compound; space group; system; functional; remark; formation enthalpy [eV]
Al1 Cr4 W1; #216; neutral vacant W site, relative to the pure elements, supercell of 24 atoms; SCAN+rVV10; doubtful: it includes the strain energy of another functional's geometry; 5.14
Al2 Cu1 Nb1; #123; neutral N at an interstitial site, relative to the pure elements, supercell of 32 atoms; HSE; doubtful: it includes the strain energy of another functional's geometry; 0.44
K2TlCl3; Immm; neutral K-on-Tl antisite, 30-atom cell, from the pure elements; GGA-PBEsol; -; -2.04
MgY2ZrO6; P21/c; neutral Mg vacancy, 40-atom cell, from the pure elements; GGA-PBEsol; -; 9.25